DFT results

## CH₃CHCH₃* dissociation to CH₃CCH₃* + H* on the NiSi(111) surface exposing both Ni and Si
rev-vdW-DF2 results
remark: not checked against measurements
reaction energy at infinite separation of the adsorbed species: 0.39 eV

## the reaction Ru(C6H6)* → Ru(cyclo[CCHCHCHCHCH])* + H* on Ru(0001)
optB88-vdW//rev-vdW-DF2 results
remark: this method puts whole depositions too far uphill
reaction energy at infinite separation of the adsorbed species: 0.00 eV

## the reaction Al(CH3)2(Cp)* → Al(CH3)(Cp)* + CH3* on Al/Rh-terminated RhAl(110)
rev-vdW-DF2 results
remark: this method puts whole depositions too far uphill
reaction energy at infinite separation of the adsorbed species: -0.19 eV

## *SiH₂F → *SiHF + *H on C54-TiSi₂(111) (Si-terminated)
RPBE//rev-vdW-DF2 results
remark: not checked against measurements
reaction energy at infinite separation of the adsorbed species: -0.32 eV

## monolayer MoS2, with one top S in 16 missing, etch step Br2(g) → Br (held as an anion, near the surface but with no covalent bond to it) + Br (on 3 Mo) (Br2 breaking its Br-Br bond), simulation cell of 1.40 nm²
RPBE//r²SCAN+rVV10 results
remark: not checked against measurements
product energy relative to the separated reactants: -0.86 eV

## CHNC(CH₃)NC* + O* → CNC(CH₃)NC* + OH* step on the (111) surface of Rh
rev-vdW-DF2 results
remark: not checked against measurements
reaction energy at infinite separation of the adsorbed species: -0.04 eV

## cyclo[CCCH₂CH₂CCHCH₂CH]_ads → cyclo[CCCH₂CH₂CCCH₂CH]_ads + H_ads at the iridium (111) surface
optB88-vdW//rev-vdW-DF2 results
remark: not checked against measurements
reaction energy at infinite separation of the adsorbed species: -0.02 eV

## elementary step CNH* + * → CN* + H* on NbSi₂(101̄2) with Si termination
r²SCAN+rVV10//rev-vdW-DF2 results
remark: not checked against measurements
reaction energy at infinite separation of the adsorbed species: 0.27 eV

## the reaction CH3CH* → CH3C* + H* on Si-terminated Mo3Si(110)
RPBE//rev-vdW-DF2 results
remark: not checked against measurements
reaction energy at infinite separation of the adsorbed species: 0.35 eV

## otherwise H-passivated Si(001) 2×1 strained +1.5% in plane, reaction Cl* + H* → HCl(g) (recombinative desorption) with one atom from each of two neighbouring top atoms that aren't dimerised (SiH-Cl and SiH-H), A = 2.44 nm² per surface cell
RPBE//r²SCAN+rVV10 results
remark: not checked against measurements
reaction energy including product desorption: 0.47 eV
reaction energy with products still adsorbed: 0.55 eV
desorption energy of the gaseous product: -0.07 eV

## the reaction HI* → H* + I* on W(110)
RPBE//rev-vdW-DF2 results
remark: not checked against measurements
reaction energy at infinite separation of the adsorbed species: -2.34 eV

## SiC (4H polytype, (0001) surface, one H bound to each top Si), reaction Mo(CO)6 → Mo(CO)5* + CO, A = 0.98 nm² per cell
rev-vdW-DF2//r²SCAN+rVV10 results
remark: not checked against measurements; on the hexagonally stacked one of this polytype's two terraces
ΔE, separated reactants → adsorbed products: 0.82 eV
ΔE_rxn (separated reactants → separated products): 0.97 eV
desorption energy of the gaseous by-product: 0.15 eV

## MoO(OH)N* + H* → MoON* + H₂O* on the Mo/N-terminated β-Mo₂N(001) surface
rev-vdW-DF2 results
remark: this method puts whole depositions too far uphill
reaction energy at infinite separation of the adsorbed species: 1.36 eV

## dissociation of adsorbed Al(CH₃)₃Cl into adsorbed Al(CH₃)₃ and Cl on Mo(111)
RPBE//rev-vdW-DF2 results
remark: this method puts whole depositions too far uphill
reaction energy at infinite separation of the adsorbed species: -1.47 eV

## reaction AlH2(acac)* → AlH(acac)* + H* on Al/Ir-terminated IrAl(110), acac: acetylacetonate
optB88-vdW//rev-vdW-DF2 results
remark: this method puts whole depositions too far uphill; a bond is so stretched that an adsorbate may be little more than its pieces
reaction energy at infinite separation of the adsorbed species: -0.17 eV

## HfO₂ (amorphous, bare surface), reaction MoOCl4 → MoOCl3* + Cl*, A = 1.19 nm² per cell
optB88-vdW//r²SCAN+rVV10 results
remark: not checked against measurements; one patch of a glass that a learned potential made; other bonds change too
ΔE, separated reactants → adsorbed products: -3.21 eV